Calculated properties

Compound & Space group & Functional & Theoretical bandgap [eV] \\
\hline
Cu$_4$ZnSn & F$\bar{4}$3m & HSE06 hybrid DFT & 0.00 \\